First-principles data

compound & symmetry & functional & result \\
\hline
Ag4Au3In & Immm & r2SCAN & density of states at the Fermi level 0.24 per eV per atom \\
Fe₂Se₂Y₇ & Imm2, no. 44 & r2SCAN & electric field gradient (EFG) Vzz at iron nuclei 3.99 ×10²¹ V/m²; Fe quadrupolar asymmetry parameter ηQ 0.45 \\
C₁₈H₁₂Br₂ & P2₁/c, no. 14 & r2SCAN+rVV10 & average QTAIM charge of C -0.03 e; average QTAIM charge of H 0.06 e; average QTAIM charge of Br -0.10 e \\
BaIn₃Pt & P4/nmm, no. 129 & r2SCAN & volume-specific absorption cross-section σ_abs/V of a small sphere in H₂O (400–700 nm) 19 μm²/μm³; volume-specific absorption cross-section σ_abs/V of a small sphere in H₂O (700–1350 nm) 5.0 μm²/μm³ \\
DyKS₂ & R3̄m, no. 166 & r2SCAN+rVV10 & average electron effective mass 0.54 m0 \\
FePtRhTi & I4̄m2, no. 119 & r2SCAN & ε″ (interband, 3 eV) 23; ε″ (interband, 5 eV) 8.2 \\
BNpOP & Pmc2₁, no. 26 & r2SCAN & average QTAIM atomic volume of Np 22.8 Å3; average QTAIM atomic volume of B 6.6 Å3; average QTAIM atomic volume of P 24.2 Å3; average QTAIM atomic volume of O 13.4 Å3 \\
La3Co2Sn4 & C2/m & r2SCAN & second-order elastic constant C46 5.8 GPa \\
GaMo₂O₈Rb & P3̄m1, no. 164 & HSE06 & calculated energy band gap 5.55 eV \\
GaCr2V2Se8 & Imm2 & r2SCAN & volumetric mass density 5.41 g/cm³ \\
Tl2MnBr4 & P21/m & r2SCAN+U+rVV10 & volume 32.9 A^3/atom \\
CsKMg2P2 & P4mm & r2SCAN + spin-orbit coupling & spin splitting of the valence band 0.00 meV; conduction-band spin splitting 0.00 meV; conduction-band spin-splitting constant α 0.09 eV Å \\